First-principles data

C1 Si3 Zr5 (P63/mcm), (11-20) face | r2SCAN meta-GGA | surface formation energy: 2.05 J/m2
AuCu3-type LuPd3, (111) face | r2SCAN+rVV10 | surface formation energy: 1.88 J/m2
PbZrO4 (P2/c) | r2SCAN meta-GGA | cell volume per atom: 13.1 Å3/atom
GeTeSe (I212121) | r2SCAN+rVV10 | cell volume per atom: 30.7 Å3/atom
Ge1 S1 Se1 Sn1 (Pmc21) | optB86b-vdW | cell volume per atom: 24.0 Å3/atom
Mo7 S1 Ta8 (P4mm) | r2SCAN+rVV10 | cell volume per atom: 16.6 Å3/atom
AuI (gold monoiodide) (Cmcm), (110) face | r2SCAN+rVV10 | surface formation energy: 0.18 J/m2
Al1 Ge1 Rh1 (F-43m), (110) face | r2SCAN meta-GGA | electron work function: 4.64 eV